HfZr2TiN4 [C2/m], neutral N vacancy (next to 1 Hf, 2 Ti and 3 Zr), 32-atom cell, from the pure elements; HSE06 (remark: doubtful: it includes the strain energy of another functional's geometry); formation energy: 2.99 eV